Calculated properties

Ba5Ge3F (I4/mcm, No. 140) by r2SCAN meta-GGA -> partial DOS of Ba 5d states at EF per eV and Ba atom 0.36, partial DOS of Ge 4s states at EF per eV and Ge atom 0.012, partial DOS of Ge 4p states at EF per eV and Ge atom 1.16, partial DOS of F 2p states at EF per eV and F atom 0.016
SrCa2(TeO3)3 (P2_1, No. 4) by r2SCAN meta-GGA -> calculated volume deformation potential of the minimum direct band gap 6.06 eV, hydrostatic bulk modulus 25.4 GPa
RbHgInCl4 (P21/m) by r2SCAN+rVV10 -> mean Bader basin volume V_Bader of Rb 29.2 Å³, mean Bader basin volume V_Bader of Hg 39.4 Å³, mean Bader basin volume V_Bader of In 16.9 Å³, mean Bader basin volume V_Bader of Cl 33.5 Å³
HfNiCu (Cmmm, No. 65) by r2SCAN meta-GGA -> mean Bader basin volume V_Bader of Hf 13.3 Å³, mean Bader basin volume V_Bader of Ni 15.0 Å³, mean Bader basin volume V_Bader of Cu 14.8 Å³
Nb2PtSe2S4 (C2/m) by r2SCAN+rVV10 -> interband ε2 at 3 eV 9.8, interband ε2 at 5 eV 11
Ba3GeO5 (I4/mcm, No. 140) by r2SCAN meta-GGA -> first-order pressure coefficient of the electronic gap 38.5 meV/GPa, calculated band-gap deformation potential dE_g/d ln V -2.98 eV, calculated volume deformation potential of the minimum direct band gap -2.98 eV, hydrostatic bulk modulus 77.4 GPa
ScZrPd2 (P4/mmm) by r2SCAN meta-GGA -> dip position in the reflection spectrum 440 nm, R at the reflectance dip 24 %
Mg3Ir4Ga4 (Immm, No. 71) by r2SCAN meta-GGA -> interband ε2 at 0.5 eV 60, interband ε2 at 0.75 eV 46, interband ε2 at 1 eV 39, interband ε2 at 1.25 eV 32, interband ε2 at 1.5 eV 25, interband ε2 at 2 eV 20